HISS run on C vacancy near the interface of SiO2 on 4H-SiC(11-20), 0.8 Å into the 4H-SiC from interface 2, at a site bonded to 1 O + 3 Si (remark: one site in one model; a metastable level in HSE06; a charge may be bound only by the small cell; an unsure charge correction; the same calculation in HSE06 missed its lab check) finished: ε(-2/-3) − E_VBM, 4H-SiC = 1.12 eV